Simulation summary

Ru2Al2Cu (P2/c), (2+2) SL by PET-OMAD-S (machine-learned potential) => formation energy -0.2 eV per atom
Cd3Tm (Pm-3m) by WC => density of states within about 0.4 eV of the Fermi level 2.875 states/eV per atom, spin polarisation near the Fermi level -79.00 %, largest spin moment on one atom 1.273 μB